Formula & Method & Remark & Minimum energy thermochemically required for the reaction at 0 K [eV] \\
\hline
dissociative attachment process e + CHFClBr → Cl + CHFBr⁻ in the gas phase & ωB97M-V//ωB97X-D3(BJ) & not checked against measurements & 2.09 \\